Computed values

Task: estimate the r2SCAN+rVV10 result for ordered Bi₂Te₀.₅S₂.₅ (P2₁/m, No. 11).
Answer: V/N 28 Å³ per atom

Q: What does r2SCAN+rVV10 give for Ti₂TaS₅ (P3̄m1, No. 164)?
A: The V/N is 18 Å³ per atom.

Task: estimate the r2SCAN result for In2Sn3Si2 (P1).
Answer: V/N 29 Å³ per atom

Q: What does r2SCAN give for YHfGe₂N₅ (P2₁/m, No. 11)?
A: The V/N is 12 Å³ per atom.

Task: estimate the r2SCAN+rVV10 result for AcRhS₃ (Pnma, No. 62).
Answer: V/N 21 Å³ per atom

Q: What does r2SCAN give for Sr2ZnSeO6 (R-3m)?
A: The V/N is 12 Å³ per atom.

Task: estimate the r2SCAN result for Be3CO (R-3).
Answer: V/N 8 Å³ per atom

Q: What does r2SCAN+rVV10 give for Na₂HgTe₂ (I4̄2d, No. 122)?
A: The V/N is 30 Å³ per atom.